DFT results

amorphous InGaZnO4, O atom (bonded to 2 Ga and 1 Zn at 1.82 to 2.06 Å), quenched structure 4, no defects; r²SCAN (remark: such values missed their lab check; a learned potential made the glass); ¹⁷O quadrupolar coupling constant C_Q 4.90 MHz; asymmetry parameter of the nuclear quadrupole interaction 0.48